When monoclinic CuPdSr3 in P21/m is calculated with r²SCAN+rVV10, the ΔHf is -0.23 eV per atom.
When Pd12Au3Bi in P4/mmm is calculated with DFT (LDA), the density of states within about 0.4 eV of the Fermi energy is 1.128 states/eV per atom.
When a free-standing 2D crystal of trigonal SnNbHfS6 in P312 (2 monolayers) is calculated with HSEsol (remark: doubtful: the k-mesh, or the interpolation on it, may be too coarse), the workfunction is 5.87 eV.
When LaAuS2 in Pmma is calculated with DFT (r2SCAN), the a-axis lattice constant is 5.950 Å, the lattice constant b is 5.862 Å and the c lattice constant is 5.841 Å.
We ran DFT (PBEsol) on the (10-10) hexagonal Sn5Mg surface in P-62m (14.8 Å thick film) and found that its avg. NN distance rNN is 3.137 Å, its distance between the top and bottom atomic planes of the slab is 12.82 Å and its smallest interatomic separation is 3.070 Å.
When a Sn dopant on a Mo site (Sn_Mo) in wolframite-type zinc molybdate (1/4 substitution) is calculated with DFT (LDA) (remark: doubtful: it includes the strain energy of another functional's geometry), the substitution energy is 6.36 eV.
When a neutral Ir monovacancy (V_Ir) (site 2 of 2) in tetragonal Al2CuCoIr2Ti2 in P-4m2 (pure-element reservoirs, 32-atom supercell) is calculated with DFT (r2SCAN), the ΔEf is 3.14 eV.
We ran r²SCAN0 on a Ba dopant on a Cs site (Ba_Cs) in tetragonal CuAgCs2Br6 in I4/mmm (25% Ba-doped) (remark: doubtful) and found that its calculated largest gap near EF is 2.776 eV, its total magnetic moment per cell is 0.500 Bohr magnetons and its largest on-site spin moment is 0.057 Bohr magnetons.
We ran DFT (PBEsol) on monoclinic Hf3S3Se2Te in Cm (remark: doubtful: the gap is so narrow that the bands may be crossed or inverted) and found that its calculated VBM–CBM gap is 0.07 eV.
When the (110) tetragonal Al3Ni2Ta surface in P4/mmm (6.1 Å thick film) is calculated with HISS+SOC (remark: doubtful: it includes the strain energy of another functional's geometry), the surface energy γ is 2.16 J/m^2.
We ran DFT (r2SCAN) on cubic BeMn3Se4 in P-43m (remark: not the ground state) and found that its magnetic moment per atom is 1.88 μB per atom.
We ran PET-OMat-S (machine-learned potential) on tetragonal Zn2Co3FeTi6 in I4mm and found that its G_VRH is 48.14 GPa, its E_VRH is 129.4 GPa, its max. Γ phonon freq. (computed cell) is 299.9 cm^-1, its Poisson's ratio (Voigt–Reuss–Hill average) is 0.344, its polycrystalline longitudinal elastic wave velocity vl is 5.606 km/s and its transverse elastic wave velocity in the polycrystal is 2.731 km/s.
We ran MS1 on a Bi dopant on a Te site (Bi_Te) (next to 1 As and 2 Sb) in orthorhombic SbAsTe3 in Pnma (1/24 substitution) (remark: doubtful: it includes the strain energy of another functional's geometry) and found that its substitution energy is 0.70 eV.
We ran DFT (PBEsol) on triclinic IrLa6P2Se3 in P-1 and found that its density of states within about 0.4 eV of the Fermi energy is 0.514 states/eV per atom.
When a (100) film of ScFeSi (about 10 Å thick (on the ordered crystal's own axes), with Ni for the outermost Fe) is calculated with SOGGA, the magnetic moment per atom is 0.08 μB per atom.
When monoclinic Cr2Ag2SiS6 in C2/m is calculated with PET-OMat-S (machine-learned potential) (remark: not the ground state), the ΔHf is -0.52 eV per atom.